the gas-phase reaction CH3C(CH3)NC(CH3)O → CH3C(CH3)NH + CH2CO | rev-vdW-DF2//PBE0-D3(BJ) (remark: not checked against measurements) | reaction enthalpy at 298 K: 119.4 kJ/mol
amorphous SiO2 with 4.1 OH per nm², reaction O-H* + SiMe3(NMe2) → O-SiMe2(NMe2)* + CH4 (first ligand exchange), 1.45 nm² cell | r2SCAN+rVV10 (remark: not checked against measurements; one patch of a glass that a learned potential made) | adsorption energy before reaction (negative if bound): -1.09 eV | reaction energy (from the separated reactants to the separated products): -1.85 eV | reaction energy (from the separated reactants to the separated products, at the best site found): -2.19 eV | reaction energy (from the separated reactants to the adsorbed products, before desorption): -2.05 eV | desorption energy of the gaseous product: 0.20 eV
monoclinic ordered Sc0.125Al0.875N [Cm, #8], Ta(Sc) center, atomically ordered alloy | DD-RSH-CAM | emission width at 300 K (hole capture at charge +1): 0.68 eV
gas-phase reaction Mo(CO)5(NCMe) → Mo(CO)4(NCMe) + CO, NCMe: acetonitrile | PBE0-D3(BJ) | Mo-C distance to the leaving ligand in the reactant: 2.043 Å | total Wiberg-Mayer bond order to the leaving ligand: 0.82 | relaxed force constant of the bond that breaks: 203 N/m | Bader charge on the leaving ligand in the reactant: -0.26 e | electronic dissociation energy to unrelaxed fragments: 188 kJ/mol